{"compound": "LiIr", "space_group": "P-6m2", "system": "[0001]–[11-20] shear strain: +6.75%", "method": "rev-vdW-DF2", "average DOS within approximately ±0.2 eV of the Fermi level [states/eV per atom]": 0.654, "E_strained − E_unstrained [meV atom⁻¹]": 4.880, "shear stress [GPa]": 1.689}
{"compound": "fluorite-type PtIn2", "method": "AM05", "average DOS within approximately ±0.2 eV of the Fermi level [states/eV per atom]": 0.378, "Fermi-surface average of vF [10⁵ m/s]": 11.40, "G_Hill [GPa]": 31.45, "VRH Young's modulus [GPa]": 85.93, "C11 [GPa]": 144.7, "C12 [GPa]": 87.89}
{"compound": "Zr3CN2", "space_group": "P-3m1", "system": "+2.25% [1-100] uniaxial strain", "method": "AM05", "average DOS within approximately ±0.2 eV of the Fermi level [states/eV per atom]": 0.292}
{"compound": "NiAl", "space_group": "R-3m", "system": "+0.8% uniaxial strain along [1-100]", "method": "PBEsol", "average DOS within approximately ±0.2 eV of the Fermi level [states/eV per atom]": 0.391, "Fermi-surface average of vF [10⁵ m/s]": 6.440, "E_strained − E_unstrained [meV atom⁻¹]": 0.286, "uniaxial stress σ (positive in tension) [GPa]": 1.177}
{"compound": "CuMo3", "space_group": "R-3m", "method": "LAK", "average DOS within approximately ±0.2 eV of the Fermi level [states/eV per atom]": 0.769}
{"compound": "hexagonal C40 TiSi2", "method": "revPBE", "average DOS within approximately ±0.2 eV of the Fermi level [states/eV per atom]": 0.416}
{"compound": "TaHfTe4", "space_group": "P2/m", "method": "PW91", "average DOS within approximately ±0.2 eV of the Fermi level [states/eV per atom]": 0.513}
{"compound": "WReS2Se2", "space_group": "R3m", "method": "PBE+D3(BJ)", "average DOS within approximately ±0.2 eV of the Fermi level [states/eV per atom]": 0.485}
{"compound": "Y2PdInGe4", "space_group": "P4/mmm", "system": "using the Y2PdInSn4 cell parameters", "method": "LAK", "average DOS within approximately ±0.2 eV of the Fermi level [states/eV per atom]": 0.495}
{"compound": "TaSi3C2Ge2", "space_group": "Pm", "method": "PBE", "average DOS within approximately ±0.2 eV of the Fermi level [states/eV per atom]": 0.178}
{"compound": "Fe6GeSi", "space_group": "P4/mmm", "system": "(001) plane strained biaxially by +2%, remaining dimensions unchanged", "method": "r2SCAN", "average DOS within approximately ±0.2 eV of the Fermi level [states/eV per atom]": 0.398, "spin polarisation near the Fermi level [%]": 2.22, "maximum local spin moment [Bohr magnetons]": 2.743}
{"compound": "RuCo3Si4", "space_group": "R3", "system": "[1-100]–[0001] shear strain: +5.4%", "method": "PBE", "average DOS within approximately ±0.2 eV of the Fermi level [states/eV per atom]": 0.537, "spin polarisation near the Fermi level [%]": -44.42, "maximum local spin moment [Bohr magnetons]": 0.270}
{"compound": "RuWCN", "space_group": "P3m1", "method": "PBE+SOC", "average DOS within approximately ±0.2 eV of the Fermi level [states/eV per atom]": 0.493}
{"compound": "ScBi2TiO6", "space_group": "R3", "method": "PBEsol", "average DOS within approximately ±0.2 eV of the Fermi level [states/eV per atom]": 0.239}
{"compound": "BaZrIn6", "space_group": "P4/mmm", "method": "PBE", "average DOS within approximately ±0.2 eV of the Fermi level [states/eV per atom]": 0.487}
{"compound": "VSiCSn", "space_group": "P3m1", "method": "PBE", "average DOS within approximately ±0.2 eV of the Fermi level [states/eV per atom]": 0.510, "Fermi-surface average of vF [10⁵ m/s]": 2.538, "spin polarisation near the Fermi level [%]": 50.74, "maximum local spin moment [Bohr magnetons]": 2.354}